[HSE] tetragonal rutile stannic oxide, palladium atom occupying a tin lattice site, most stable geometry for each charge state (remark: the supercell may bias an open shell's anisotropy; a doubtful electronic state; not checked against measurements): ΔEf (q = -1, EF = E_VBM) at a hydrostatic volume change ΔV/V0 = -1.5% = -2 meV, ΔEf (q = -1, EF = E_VBM) at a hydrostatic volume change ΔV/V0 = +1.5% = -4 meV, E_form(ε_biax = -2%) − E_form(ε_biax = 0), (001) plane, q = -1, EF = EV = -85 meV, E_form(ε_biax = +2%) − E_form(ε_biax = 0), (001) plane, q = -1, EF = EV = -124 meV, formation energy change ΔE_form at the VBM for defect charge -1 (uniaxial stress ∥ [100], -1% strain) = -4 meV, formation energy change ΔE_form at the VBM for defect charge -1 (uniaxial stress ∥ [100], +1% strain) = 6 meV
[HSE] MgO (Fm-3m), N on O's site next to Ti on Mg's site, in its lowest form at each charge (remark: not checked against measurements): ΔEf (q = +1, EF = E_VBM) at a hydrostatic volume change ΔV/V0 = -1.5% = 41 meV, ΔEf (q = +1, EF = E_VBM) at a hydrostatic volume change ΔV/V0 = +1.5% = -38 meV, change in defect formation energy at -2% biaxial strain in the (001) plane, most favorable orientation, charge state +1, Fermi level at the VBM = 129 meV, change in defect formation energy at +2% biaxial strain in the (001) plane, most favorable orientation, charge state +1, Fermi level at the VBM = -39 meV, change in defect formation energy at -1% strain under uniaxial stress along [110] for charge state +1, most favorable orientation, Fermi level at the VBM = 50 meV, change in defect formation energy at +1% strain under uniaxial stress along [110] for charge state +1, most favorable orientation, Fermi level at the VBM = 29 meV